Computed values

Crystal; Space group; Functional; G [GPa]; Elastic modulus [GPa]
CsPtHg3; Pm-3m; DFT (r2SCAN); 17; 44
CuMgInTe₃; Cm; r²SCAN+rVV10; 18; 47
LaAg6Ga2; P4/mmm; DFT (r2SCAN); 26; 70
orthorhombic Ba2SiO4; Pnma; DFT (r2SCAN); 38; 98
Eu2Ni2SiC; Immm; DFT (r2SCAN); 40; 105
Y₃IrO₆; R3̄; DFT (r2SCAN); 37; 99
Hg₃BeSe₄; P4̄3m; DFT (r2SCAN); 20; 53
Pd₇Au₅; C2/m; r²SCAN+rVV10; 40; 113